Crystal, Case, Functional, Remark, Indium 3d core-level binding energy minus its mean value in the film without defects [eV]
am-InGaZnO4, "In atom (with a share of the trapped electrons; neighbours O at 2.15, 2.21, 2.30 and 2.33 Å; nearest metal Zn at 2.58 Å; 1.74 Å from the defect) at an O vacancy (charge 0; the missing O was bonded to 2 In and 2 Zn; nearest metals In at 1.7 Å, Zn at 1.8 Å, In at 2.4 Å, Ga at 3.0 Å and Zn at 3.5 Å)", LAK ΔSCF on r2SCAN geometries, not checked against measurements; a learned potential made the glass; includes a lasting rearrangement of the glass, -0.74